bare α-Al2O3(0001), recoil ejection of Al from the surface, Al knocked outward at 0° to the surface normal, no atom higher, 3 Al-O bonds to the substrate, 1.37 nm² supercell at 0 K by HSE06 on r2SCAN geometries (remark: not checked against measurements) → vertical dissociation energy for removing a neutral aluminum atom at fixed geometry 14.15 eV
wurtzite AlN with Mg and Hf substituting for 12.5% and 12.5% of all cations, respectively, and confined to every second (0001) plane, variable-cell relaxation to zero stress, Al36Mg6Hf6N48 supercell, single-domain state by LDA (remark: the same calculation in r2SCAN+rVV10 missed its lab check) → d33 10.8 pm/V, d31 -4.3 pm/V, d15 -4.1 pm/V, film piezoelectric modulus d33,f under substrate clamping, along c 6.95 pm/V
substitutionally disordered FCC Cu0.75Ni0.25 by r2SCAN (remark: this method probably overstates the magnetism) → mean Bader charge on nickel atoms -0.06 e, mean Bader charge on copper atoms 0.02 e
B-doped Σ3 (112)[1-10] symmetric tilt grain boundary of fcc Ir, at interstitial sites, 2.76 atoms nm⁻² of solute by PBEsol + Landauer transport (remark: the same calculation in r2SCAN missed its lab check on pure metals' clean boundaries; may not be converged) → change in specific resistance relative to the clean grain boundary -0.050 fΩ m², resistance-area product 0.513 fΩ m², ⟨R⟩, average electron reflection probability 50.8 %, Landauer G/A 0.9899 ×10¹⁵ S/m²
the reaction NH2* + O* → NH* + OH* on Ru/Si-terminated CsCl-type RuSi(110) by harmonic transition-state theory on optB88-vdW//rev-vdW-DF2 (remark: the same calculation in rev-vdW-DF2 missed its lab check on barriers; a lower minimum lies just before the saddle) → base-10 logarithm of the per-site forward rate constant in s⁻¹ at 200 °C and unit coverages 5.8, base-10 logarithm of the per-site forward rate constant in s⁻¹ at 300 °C and unit coverages 7.0, base-10 logarithm of the per-site forward rate constant in s⁻¹ at 400 °C and unit coverages 7.9
gas-phase reaction Ti(MeCp)F3 → Ti(MeCp)F2 + F by CCSD(T)//PBE0-D3(BJ) → bond dissociation enthalpy at 298 K 521.9 kJ/mol
gaseous InMe(hfac)⁻, singlet, anion of: (hexafluoroacetylacetonato)(methyl)indium by r2SCAN-D4//ωB97X-D3(BJ) → electronic energy difference (triplet minus singlet) 0.35 eV
YAG (Y3Al5O12) (Ia-3d), interstitial C by r2SCAN with HSE06 band edges (remark: a lower state may be missing) → highest stable defect charge state 4 e, q_min (lowest stable charge state) -2 e
the gas-phase protolysis Rh(MeCp)(chd) + HCl → Rh(chd)Cl + MeCpH, MeCpH: 1-methylcyclopentadiene, chd: 1,3-cyclohexadiene by r2SCAN-D4//ωB97X-D3(BJ) (remark: the same calculation in ωB97M-V missed its lab check on transition metals' reaction enthalpies) → enthalpy of reaction at 298 K 82.3 kJ/mol
star-C4 adsorbed on Si-terminated C54-TiSi2(111), star-C4: three bare carbon atoms around a fourth by RPBE//rev-vdW-DF2 (remark: the same calculation in rev-vdW-DF2 missed its lab check) → formation energy referenced to gas-phase CH4 and H2 8.01 eV
an N dangling bond (backed by two Ga and one Al) near the interface of Si3N4 on the polar faces of Al0.25Ga0.75N, 1.0 Å into the Al0.25Ga0.75N from interface 2, the N face, (000-1), of Al0.25Ga0.75N against Si3N4, total charge 0, reaction: N-H + H′2 → N-H′ + HH′ by r2SCAN+rVV10 (remark: one path at one site in one model; an end point may not be fully relaxed; not checked against measurements) → energy of the initial state with respect to a lone neutral passivated site and a free H2 molecule 0.72 eV
TiN(100) surface carrying 22.4 adsorbed fluorine atoms per nm², with no adsorbates beforehand, removal of one surface atom as TiF(g), lateral cell area of 0.71 nm² by rev-vdW-DF2//r2SCAN+rVV10 (remark: not checked against measurements; a rebuilt layer, which a real surface needn't reach; an upper bound; the slab may be too thin) → lowest removal energy found among the sites, with any ligands supplied by the surface 8.50 eV
O-site vacancy near the SiO2 (nitrided)/SiC (4H, polar faces) interface, 4.3 Å into the amorphous SiO2 from interface 2, the C face, (000-1), of 4H-SiC against nitrided SiO2, at a site bonded to 2 Si, Fermi level at the VBM of 4H-SiC, against O2 molecules by r2SCAN (remark: one site in one model; not checked against measurements) → formation energy (q = +1) 6.85 eV, formation energy (q = 0) 5.90 eV
monoclinic HfO2 (P21/c), Si on Hf's site next to W on Hf's site, charge +2, C1 symmetry by PBEsol at r2SCAN's lattice → average distance between the defect Si atom and 3 neighboring O atoms 1.675 Å
Ta (Im-3m), Ag on Ta's site at the top of the slip by 1/2[1-11] on (110) by RPBE on r2SCAN geometries (remark: not checked against measurements) → segregation energy at the site closest to the fault plane (negative = bound) 0.021 eV
gas-phase dissociation SiCpMe3 → SiCpMe2 + CH3 by B2GP-PLYP-D3(BJ)//ωB97X-D3(BJ) (remark: not checked against measurements) → bond dissociation energy at 0 K 3.84 eV